DFT results

## Zr6ZnBi2 in P-62m
SCAN results
remark: doubtful: it includes the strain energy of another functional's geometry
formation enthalpy: -0.45 eV/atom

## AgSbF4 in P4/mmm
LDA results
remark: doubtful
harmonic average of the effective mass of holes over crystal directions: 7.961 m_0

## GaNF in C2/m
HSE06 results
CBM effective mass: 0.77 m_0

## Pd2CrTe4 in C2/m, UUDD spin arrangement
HSE06 results
net magnetic moment μ: 0.00 μB per atom

## Au2AgSn4 in R-3m
PET-MAD-S 1.6 (machine-learned potential) results
cell volume per atom: 24.1 A^3/atom

## CaCrNiAs2 in I-4m2, 120° spiral magnetic order
LDA results
net magnetic moment μ: 0.00 μB per atom

## ZrPtSSe3 in Pm
LDA results
remark: doubtful: it includes the strain energy of another functional's geometry
formation enthalpy: -0.85 eV/atom

## Ge2STe in Pmc21
r2SCAN results
remark: doubtful: it relaxed to a cell whose proportions differ from the given one's by over 8%
formation enthalpy: -0.03 eV/atom

## C8H4Cr2O8P2 in Cmce
HSE06 results
calculated smallest direct gap: 3.143 eV

## cubic BaVO3
PET-OMat-S (machine-learned potential) results
cell volume per atom: 12.9 A^3/atom

## Sr2Pd2Ag in Immm
r2SCAN results
formation enthalpy: -0.56 eV/atom

## Mo2S2SeTe in P3m1, biaxial ε∥ = -2%, (0001) plane
rev-vdW-DF2 results
CBM effective mass: 0.52 m_0

## CaLaIrPt in Amm2
vdW-DF-C09 results
formation enthalpy: -0.72 eV/atom

## InAl3BAs5 in Cm
r2SCAN results
CBM effective mass: 0.39 m_0

## CsLi2Cl3 in P-4m2
PBEsol results
G_VRH: 10.65 GPa
modulus of elasticity (Hill average): 27.65 GPa
elastic stiffness c11: 39.58 GPa
elastic stiffness c12: 11.34 GPa
elastic stiffness c13: 19.04 GPa

## Zr2VN3 in Immm, ε_[100] = -0.5%, uniaxial
PBEsol results
cell volume per atom: 10.8 A^3/atom